LiCON (Pca2_1) by DFT (r2SCAN) => magnetic moment 0.00 μB/atom
Na2Co(SeO4)2·2H2O (P-1) by r2SCAN+U => magnetic moment 0.00 μB/atom